Computed values

We ran ωB97M-V/SMD//B3LYP-D4 with no outer waters on [Co(SO4)(OH)(H2O)4] in water (octahedral, singlet, ligand bound by 1 sulfuryl O; ligand, in any protonation state: sulfate) and found that its Wiberg bond order from Co to the ligand's sulfuryl O is 0.41, its Wiberg bond order from Co to hydroxide is 0.59, its lowest Wiberg bond order from Co to water is 0.26 and its highest Wiberg bond order from Co to water is 0.36.